Ca3V2H4Si2O8 (P-1)
functional: HSE06
calculated smallest direct band-gap energy Eg,dir: 3.31 eV

AlTeBr7 (Pc)
functional: the Bethe-Salpeter equation (on r²SCAN's bands)
BSE binding energy of the lowest singlet exciton: 1.070 eV
energy of the first bright exciton relative to the lowest singlet exciton: 185 meV
splitting between the lowest singlet and the first non-dark singlet: 1 meV
total oscillator strength of the first bright excitonic transition: 0.43 per nm³
polarization-maximized oscillator strength of the lowest bright excitonic transition: 1.3 per nm³
singlet–triplet exchange splitting of the lowest exciton: 520.8 meV

TiCo2Ge (Fm-3m)
functional: r²SCAN
Fermi velocity (RMS average): 4.57 10⁵ m/s
plasma frequency along the a axis: 2.95 eV
ħω_p,b: 2.95 eV
Drude plasma frequency for E ∥ c: 2.95 eV

Zr3N (P6322)
functional: LDA
D_calc: 6.88 g/cm3
energy above the convex hull of competing phases: 16 meV/atom
DOS at EF: 0.62 per eV per atom

YBi2O6 (I4/mmm)
functional: r²SCAN+rVV10
cell volume per atom: 12.7 Å³/atom

Cu2Cd3Ge4S12 (I-4), (103) surface, another cut
functional: r²SCAN
remark: may be polar
surface formation energy: 0.54 J/m2

Ca3N4 (C2/m)
functional: r²SCAN
cell volume per atom: 15.3 Å³/atom

CsTa2V4Sb6 (C2/m)
functional: r²SCAN+rVV10
largest site-resolved magnetic moment: 0.65 μB
magnetization: 0.00 T
modulus of the electron spin polarization P(EF): 0.00 %
energy by which FM order is favored over the best competing order: -4 meV per magnetic atom

TmCuO2 (P63/mmc)
functional: HSE06
remark: 4f levels left out
calculated band gap Eg: 4.00 eV

Al2GaInN4 (I-42m)
functional: r²SCAN
bulk modulus B0: 188 GPa

Ba3Ge4Te (Pnma), vacancy on the Te sublattice (V_Te)
functional: the study of a defect (r²SCAN+rVV10, against HSE06's band edges)
E_form (mid-gap Fermi level, growth conditions favoring the defect): 0.46 eV

AlLa4N3 (I4mm)
functional: r²SCAN
D_calc: 6.20 g/cm3
energy above the convex hull of competing phases: 24 meV/atom
cohesive energy: 5.46 eV/atom
DOS at EF: 0.28 per eV per atom

(010) GaSc2Te surface (Cmcm)
functional: r²SCAN
vacuum work function: 3.78 eV

(131) NiCrB3 surface (Cmcm)
functional: r²SCAN
surface formation energy: 2.01 J/m2

WSiO5 (P4/n)
functional: HSE06
calculated smallest direct band-gap energy Eg,dir: 4.84 eV

TcReV6 (I4/mmm)
functional: r²SCAN
net spin moment: 0.00 Bohr magnetons per atom

Mn6Ge (P-1)
functional: r²SCAN
formation energy per atom: -0.05 eV/atom

(01-12) Al2LaGe2 surface (P-3m1)
functional: r²SCAN
surface formation energy: 0.77 J/m2

(210) IrRu7B16 surface (Pmm2)
functional: r²SCAN
vacuum work function: 5.30 eV

Co3Ni4ZnGa4 (P3m1)
functional: r²SCAN
formation energy per atom: -0.25 eV/atom

Al3PtPd3Ge (R3)
functional: r²SCAN
net spin moment: 0.00 Bohr magnetons per atom

CsH3SSe (Pnma)
functional: HSE06
cell volume per atom: 24.4 Å³/atom

V3OsBe8 (P3m1), (11-22) surface
functional: r²SCAN
surface formation energy: 3.29 J/m2

Co2Ni2Pt (I4/mmm)
functional: r²SCAN
cell volume per atom: 11.8 Å³/atom